DFT results

crystal	system	theory	remark	result
single gas-phase pair of neutral Mg and Ca atoms	lowest state identified, spin-unrestricted SCF	scalar-relativistic ωB97M-V	unlike r2SCAN's	number of spin-up minus spin-down electrons with the atoms 0.125 Å apart 0.00; number of spin-up minus spin-down electrons with the atoms 0.15 Å apart 0.00; number of spin-up minus spin-down electrons with the atoms 0.8 Å apart 2; number of spin-up minus spin-down electrons with the atoms 0.9 Å apart 2; number of spin-up minus spin-down electrons with the atoms 1 Å apart 2; number of spin-up minus spin-down electrons with the atoms 2.2 Å apart 2
single gas-phase pair of neutral Sb and Cs atoms	lowest state identified, spin-unrestricted SCF	scalar-relativistic r2SCAN	spin-contaminated, so the true ground state's may differ	number of spin-up minus spin-down electrons with the atoms 0.4 Å apart 0.00; number of spin-up minus spin-down electrons with the atoms 0.6 Å apart 0.00; number of spin-up minus spin-down electrons with the atoms 0.9 Å apart 0.00
an isolated pair of neutral Ca and Ag atoms	lowest electronic state found, spin-unrestricted	scalar-relativistic r2SCAN	-	number of spin-up minus spin-down electrons with the atoms 1.2 Å apart 1; number of spin-up minus spin-down electrons with the atoms 1.3 Å apart 1; number of spin-up minus spin-down electrons with the atoms 1.4 Å apart 1; number of spin-up minus spin-down electrons with the atoms 1.5 Å apart 1; number of spin-up minus spin-down electrons with the atoms 1.6 Å apart 1; number of spin-up minus spin-down electrons with the atoms 1.8 Å apart 1
single gas-phase pair of neutral V and Br atoms	lowest state identified, spin-unrestricted SCF	scalar-relativistic ωB97M-V	unlike r2SCAN's	number of spin-up minus spin-down electrons with the atoms 1.2 Å apart 2; number of spin-up minus spin-down electrons with the atoms 1.3 Å apart 2; number of spin-up minus spin-down electrons with the atoms 1.4 Å apart 2; number of spin-up minus spin-down electrons with the atoms 1.5 Å apart 2; number of spin-up minus spin-down electrons with the atoms 1.6 Å apart 2
single gas-phase pair of neutral C and In atoms	lowest state identified, spin-unrestricted SCF	scalar-relativistic r2SCAN	-	number of spin-up minus spin-down electrons with the atoms 0.45 Å apart 1; number of spin-up minus spin-down electrons with the atoms 0.5 Å apart 1; number of spin-up minus spin-down electrons with the atoms 0.6 Å apart 1; number of spin-up minus spin-down electrons with the atoms 0.7 Å apart 1; number of spin-up minus spin-down electrons with the atoms 0.8 Å apart 1; number of spin-up minus spin-down electrons with the atoms 0.9 Å apart 1
single gas-phase pair of neutral I and Os atoms	lowest state identified, spin-unrestricted SCF	scalar-relativistic MP2	unlike r2SCAN's	number of spin-up minus spin-down electrons with the atoms 1.2 Å apart 1; number of spin-up minus spin-down electrons with the atoms 1.6 Å apart 1
an isolated pair of neutral S and Sr atoms	lowest electronic state found, spin-unrestricted	scalar-relativistic r2SCAN	-	number of spin-up minus spin-down electrons with the atoms 0.5 Å apart 2; number of spin-up minus spin-down electrons with the atoms 0.6 Å apart 2; number of spin-up minus spin-down electrons with the atoms 0.7 Å apart 2; number of spin-up minus spin-down electrons with the atoms 0.8 Å apart 2; number of spin-up minus spin-down electrons with the atoms 0.9 Å apart 2; number of spin-up minus spin-down electrons with the atoms 1 Å apart 2
single gas-phase pair of neutral Si and Rb atoms	lowest state identified, spin-unrestricted SCF	scalar-relativistic r2SCAN	-	number of spin-up minus spin-down electrons with the atoms 1.8 Å apart 1; number of spin-up minus spin-down electrons with the atoms 2 Å apart 1; number of spin-up minus spin-down electrons with the atoms 2.2 Å apart 3; number of spin-up minus spin-down electrons with the atoms 2.4 Å apart 3; number of spin-up minus spin-down electrons with the atoms 2.6 Å apart 3